Computed values

Calculations on Ba2 Cl3 Te1 (P-1, No. 2) with r2SCAN+rVV10 yield an energy of formation of -2.56 eV/atom.
With r2SCAN, we obtain for Cu1 Dy2 O4 (Cmce, No. 64) an energy of formation of -3.00 eV/atom.
Calculations on Fe2 K1 S4 (I4/m, No. 87) with r2SCAN+rVV10 yield an energy of formation of -0.71 eV/atom.
Calculations on B2 Ce1 Rh3 (P6/mmm, No. 191) with PBE yield an energy of formation of -0.69 eV/atom.
Calculations on Ca1 O3 Te1 (P63mc, No. 186) with PBE yield an energy of formation of -1.91 eV/atom. Measurements on Ca1 O3 Te1 (phase not stated) find a formation enthalpy of -1123 kJ/mol.
Calculations on MgAu2O4 (I41/amd) with r2SCAN yield an energy of formation of -0.91 eV/atom.
With r2SCAN+rVV10, we obtain for Br1 Mg2 N1 (R-3m, No. 166) an energy of formation of -1.18 eV/atom.
Calculations on Cu1 S6 Se3 (C2, No. 5) with PBE yield an energy of formation of 0.03 eV/atom.
With r2SCAN+rVV10, we obtain for Re5 Se2 Ta8 W3 (P4mm, No. 99) an energy of formation of -0.38 eV/atom.
Calculations on Na1 O6 Ta1 W1 (Imma, No. 74) with r2SCAN yield an energy of formation of -2.60 eV/atom.
With r2SCAN+D4, we obtain for Ag1 Bi1 Se2 (Pnma, No. 62) an energy of formation of -0.28 eV/atom. When Ag1 Bi1 Se2 (P-3m1) is measured, the formation enthalpy is -94.1 kJ/mol (298 K, EMF).
Calculations on Hf4WOsSb2 (I4/mcm) (no spin) with PBE yield an energy of formation of -0.32 eV/atom.
Calculations on LiIO3 (P63) with r2SCAN yield an energy of formation of -1.00 eV/atom. In the lab, LiIO3 (P63) shows a formation enthalpy of -120.31 kcal/mol, or -1.0434 eV/atom (298 K).
With r2SCAN, we obtain for orthorhombic CaTiO3 an energy of formation of -3.45 eV/atom. In the lab, it shows a formation enthalpy of -397.4 kcal/mol, or -3.447 eV/atom.
Calculations on Mg3 N4 Zn3 (P3m1, No. 156) with HSE06 yield an energy of formation of -0.39 eV/atom.
With r2SCAN, we obtain for B2 C2 Mg1 (Pmma, No. 51) an energy of formation of -0.18 eV/atom.